When the reaction SiCl4(g) → SiCl3* + Cl* (dissociative adsorption) at the two atoms of one dimer (bare Ge and bare Ge) on H-terminated Si(001)-(2×1) except at the reaction site (in-plane supercell area 2.36 nm²) is calculated with RPBE//r²SCAN+rVV10 (remark: r2SCAN+rVV10 missed its lab check on barriers), the activation energy with respect to the adsorbed reactant is 0.64 eV, the ETS relative to separated reactants is 0.92 eV, the Ea,rev is 1.72 eV and the energetic span δE, max(Ej − Ei) with state j after state i is 0.92 eV.
We ran scalar-relativistic PBE0 on an isolated Ga⁰–Ag⁰ atom pair (zero of energy at infinitely separated atoms, lowest electronic state obtained) (remark: not checked against measurements) and found that its potential energy of interaction with the atoms 0.3 Å apart is 9062.5 eV, its potential energy of interaction with the atoms 0.35 Å apart is 6058.0 eV, its potential energy of interaction with the atoms 0.4 Å apart is 4226.6 eV, its potential energy of interaction with the atoms 0.45 Å apart is 3052.1 eV, its potential energy of interaction with the atoms 0.5 Å apart is 2179.0 eV and its potential energy of interaction with the atoms 0.6 Å apart is 1154.0 eV.